Calculated properties

| Compound | Symmetry | Functional | ε′(633 nm) | Imaginary part of the dielectric constant at a wavelength of 633 nm |
|---|---|---|---|---|
| Co2Ga2Sn | No. 164 | DFT-r2SCAN | 4.5 | 14 |
| Hg2HfCl5 | No. 2 | r2SCAN+rVV10 | 3.8 | 0.35 |
| ordered Hf0.5Zr0.5Pt3 | No. 123 | DFT-r2SCAN | 12 | 40 |
| Nb4SbS8 | No. 194 | DFT-r2SCAN | 13 | 7.7 |
| LaCoP | No. 109 | DFT-r2SCAN | 3.6 | 16 |
| Pt3Al2 | I4/mmm | DFT-r2SCAN | -7.7 | 9.7 |
| Ta6NbAl | No. 200 | DFT-r2SCAN | -6.4 | 28 |
| CaAu2InGa | No. 129 | DFT-r2SCAN | -16 | 15 |
| MgIr2Si2 | No. 139 | DFT-r2SCAN | 0.71 | 21 |
| Hf3Mo2Pt | No. 164 | DFT-r2SCAN | -4.7 | 28 |
| Pd5AlSb | No. 123 | DFT-r2SCAN | -15 | 29 |
| SrIn2As | Amm2 | r2SCAN+rVV10 | 1.8 | 17 |